revPBE predicts that LuYLa$_6$O$_{12}$ (R-3) (remark: doubtful: it includes the strain energy of another functional's geometry) has a mixing energy relative to La$_3$YO$_6$ and La$_3$LuO$_6$ in the R-3 structure of 4.974 meV per atom.